Simulation summary

monoclinic AgGaTeSe in Cc; r2SCAN+rVV10 (remark: without LO-TO splitting); maximum zone-center phonon frequency (no LO-TO splitting): 235 cm-1